Calculated properties

diffusion of the pair of substitutional Si and a vacancy on Ni sites along the Σ9 (221)[1-10] symmetric tilt grain boundary in CsCl-type NiAl; r²SCAN (remark: not checked against measurements; the defect's lowest form includes an antisite, and might come apart); E_seg relative to the same defect in bulk NiAl (negative = bound) -1.78 eV
reactant complex of the gas-phase reaction RuCp2 + Si(NH2)(OSiH3)3 → Ru(NH2)Cp + Si(OSiH3)3(cyclo[CHCHCHCHCH]), singlet; second reactant: a molecular model of an amino group on oxide; surface modeled: silicon oxynitride; PBE0-D3(BJ)//ωB97X-D3(BJ) (remark: not checked against measurements); ΔH_298 with respect to the isolated reactants -33.6 kJ/mol